First-principles data

isolated Pt adatom at the A step of stepped Pd(111) (square microfacet) / r2SCAN+rVV10 (remark: this method missed its lab check on metal adatoms; the adatom is metastable, as it's lower once it enters or rearranges the surface; the slab's magnetism may be an artefact) / E_ads at the step foot (vs. free atom, negative = bound): -5.435 eV